B4 Mn2 Sc1 (Immm); r2SCAN meta-GGA; B–B nearest-neighbor distance 1.78 Å; shortest Mn–B bond length 2.17 Å; shortest Sc–B bond length 2.42 Å
Ge5 Mn3 Y2 (Ibam); r2SCAN meta-GGA; ⟨V_Bader⟩(Y) 15.8 Å^3; ⟨V_Bader⟩(Mn) 13.7 Å^3; ⟨V_Bader⟩(Ge) 21.0 Å^3
C7H12O10PbS (P-1); r2SCAN+rVV10; hole effective mass at 6° from the a axis 3.2 m_0; m_h at 19° to [001] 13 m_0
Br4 C6 O2 Rb1 (P2_12_12_1); r2SCAN shifted to the HSE06 gap; n (E ∥ a, λ = 589 nm) 1.73; b-axis refractive index at 589 nm 1.93; refractive index n in the crystallographic c direction at λ = 589 nm 2.21
Ca2NiRh4As3 (P-4m2); r2SCAN meta-GGA (remark: metallic, and in good metals electrons carry most of the heat); K/μ 3.23; v_l 5.08 km s⁻¹; transverse sound velocity 2.38 km s⁻¹; Debye velocity 2.68 km s⁻¹; Debye characteristic temperature 308 K; glass limit of κ_lat 0.82 W/mK
I6 Tl5 (C2/m); r2SCAN+rVV10; ⟨V_Bader⟩(Tl) 31.5 Å^3; ⟨V_Bader⟩(I) 49.7 Å^3
Ir1 Sr1 Ti1 (P4/nmm); r2SCAN meta-GGA; density of states at the Fermi level with spin-orbit coupling 1.03 per eV per atom
Co3 Ga1 Mo2 (P6_3/mmc); r2SCAN meta-GGA; density ρ 9.47 g/cm^3
MgPtSi (Pnma); r2SCAN meta-GGA; ε″ (interband, 3 eV) 9.4; ε″ (interband, 5 eV) 6.7
Co2 Fe2 Ge1 Si1 V2 (P-4m2); r2SCAN meta-GGA; bulk modulus B_0 230 GPa
Pt1 Ru1 Sb2 Zr2 (I-42d); r2SCAN meta-GGA; ΔE_f -1.03 eV atom⁻¹
Ca3 Sc1 Sn12 (P4/mmm); r2SCAN meta-GGA; density of states at the Fermi level 0.32 per eV per atom